First-principles data

| crystal | functional | phonon-limited resistivity along the most conductive direction at 300 K [μΩ·cm] | average transport spin polarization P (phonon scattering only) [%] | absolute value of the average spin polarisation of the phonon-limited current [%] | maximum spin polarization of the phonon-limited current over all directions [%] |
|---|---|---|---|---|---|
| fcc nickel | PBEsol | 1.68 | 74 | 74 | 74 |